Calculated properties

r2SCAN+rVV10 with HSE06 band edges gives Ru in an interstitial position in stibnite antimony trisulfide (remark: a lower state may be missing; less sure for a partly filled d or f shell) a transition level above valence band (+3/+2) of 0.52 eV, a transition level below conduction band (+3/+2) of 1.31 eV, a transition level above valence band (+2/-2) of 1.18 eV, a transition level below conduction band (+2/-2) of 0.65 eV, a transition level above valence band (-2/-4) of 1.48 eV and a transition level below conduction band (-2/-4) of 0.35 eV.
HSE gives Mn on Mo's site beside an adatom of H in free-standing monolayer 2H-MoSe2 (remark: the same atoms are lower as another defect; such values missed their lab check) a transition level above valence band (+1/0) of 0.50 eV, a transition level below conduction band (+1/0) of 1.47 eV, a transition level relative to the vacuum level (+1/0) of -5.22 eV, a transition level above valence band (0/-1) of 1.27 eV, a transition level below conduction band (0/-1) of 0.70 eV and a transition level relative to the vacuum level (0/-1) of -4.45 eV.
DD-RSH-CAM gives P on O's site in ZrSiO4 in I41/amd (remark: this method missed its lab check) a transition level above valence band (0/-1) of 4.95 eV and a transition level below conduction band (0/-1) of 3.05 eV.
r2SCAN with HSE06 band edges predicts that Mo in an interstitial position in zinc orthostannate in P4_122, #91 (remark: a lower state may be missing; the guest may have taken a host atom's site; less sure for a partly filled d or f shell; an unsure finite-size correction; the host's gap may be too narrow) has a transition level above valence band (+4/+3) of 1.82 eV and a transition level below conduction band (+4/+3) of 1.45 eV.